## Ra₂CmO₄ (#55)
DFT (r2SCAN) results
volume: 19.5 Å³ per atom

## Ti₃Co₄Ge₂Si₂ (#71)
DFT (r2SCAN) results
formation energy: -0.60 eV per atom